Simulation summary

We ran PBEsol on perovskite SrTiO3 with 4 Ca for Sr in 8 formula units (one quasi-random cell, (001) film clamped to the lattice of SrVO3, space group Pm, pseudocubic axes a ≤ b) (remark: the same calculation in r2SCAN+rVV10 missed its lab check; the perovskite cell's tilts and polarity may come from its cation order; for one orientation of the dopants; the cell is polar, so this may be a frozen ferroelectric's response; r2SCAN+rVV10 missed a lab check of how strain shifts anatase's soft mode; omits the quantum motion that keeps real SrTiO3 non-polar) and found that its soft-mode frequency along a is 95 cm-1, its soft-mode frequency along b is 38 cm-1, its soft-mode frequency along c is 110 cm-1, its soft-mode share of the ionic permittivity along a is 0.24, its soft-mode share of the ionic permittivity along b is 0.11 and its soft-mode share of the ionic permittivity along c is 0.18.
We ran scalar-relativistic CCSD(T) on the phosphorus–germanium neutral-atom pair in isolation (lowest electronic state found, relative to the separate atoms) (remark: not checked against measurements) and found that its interaction energy (1.1 Å apart) is 47.95 eV, its interaction energy (1.2 Å apart) is 30.87 eV, its interaction energy (1.3 Å apart) is 19.05 eV, its interaction energy (1.4 Å apart) is 10.87 eV, its interaction energy (1.5 Å apart) is 5.331 eV and its interaction energy (1.6 Å apart) is 1.695 eV.
We ran r2SCAN-D4//ωB97X-D3(BJ) on the gas-phase dissociative electron attachment e⁻ + CHF=CH → C2H2 + F⁻ (parent molecule: 2-fluorovinyl radical) (remark: not checked against measurements) and found that its thermochemical threshold energy at 0 K is -0.98 eV.
When diffusion of the Cu self-interstitial in bulk θ-CuAl2 is calculated with RPBE+D4 (remark: the same calculation in r2SCAN missed its lab check), the migration barrier is 0.68 eV.